Al2 Si2 Ti1 in P-3m1, No. 164
functional: LAK
calculated band-gap energy: 0.00 eV

Au2 Bi1 In1 in P1, No. 1
functional: HISS+SOC
calculated band-gap energy: 0.00 eV

La1 Se3 Y1 in Fdd2, No. 43
functional: HSE06
formation energy from the elements: -2.18 eV/atom

Pb1 S1 Se1 Sn1 in Pmm2, No. 25, +3% isotropic strain within the (100) plane
functional: SevenNet-l3i5 (machine-learned potential)
softest optical mode frequency at q = 0 (negative if unstable): -115.2 cm-1

Hf2 Mg3 Ni6 Zr1 in Immm, No. 71
functional: r²SCAN
mass density: 8.195 g/cc
average nearest-neighbor distance: 2.663 Å
unit cell dimension a: 4.374 Å
b-axis length: 6.168 Å
lattice constant c: 13.12 Å
avg. distance from Zr to its 8 NNs: 2.691 Å

Pt1 Zn1 Zr1 in Cmcm, No. 63
functional: HSE06
bulk elastic modulus: 160 GPa

Cl3 Rb1 in R-3m, No. 166
functional: PBEsol
remark: without LO-TO splitting
maximum zone-center phonon frequency (no LO-TO splitting): 273 cm-1

Fe1 Pd1 in I41/amd, No. 141, +1% isotropic strain within the (001) plane
functional: HSE06
softest optical mode frequency at q = 0 (negative if unstable): -213.6 cm-1

C1 Ge2 Sn3 in I-4m2, No. 119, -2% uniaxial deformation along [001]
functional: HSE12s
cell volume per atom: 23.6 Å3/atom

Ba1 Cu1 O2 in Cmcm, No. 63
functional: PBEsol
formation energy from the elements: -1.67 eV/atom

CuAl5 in P-3m1
functional: PBEsol
ρph(300 K) in the ab plane: 5.725 μΩ-cm
c-axis electron-phonon resistivity at 300 K: 8.783 μΩ-cm
electron-phonon coupling constant λ: 0.553
electron mean free path at 300 K: 11.31 nm

Si4C3Ge in P-43m
functional: HSE06
calculated band-gap energy: 0.00 eV